Computed values

[DFT (r2SCAN)] NiAl (CsCl prototype), Σ3 (112)[1-10] symmetric tilt grain boundary, Mo on Ni site, substitutional at the most compressed Ni site, one solute per 0.80 nm² (remark: not checked against measurements): segregation energy E_seg (zero: solute substituting in bulk NiAl, negative: bound) = -0.05 eV